Crystal, Symmetry, Functional, Remark, Result
tetragonal Hf10ZnCd, I4/mmm, optB88-vdW, doubtful: it includes the strain energy of another functional's geometry, energy of mixing from Hf5Zn and Hf5Cd in the P4/mmm structure 14.87 meV/atom
orthorhombic Cs3VO2S2, Imm2, EV93, -, mean electronic relative permittivity 3.114; long-wavelength refractive index (mean over directions) 1.765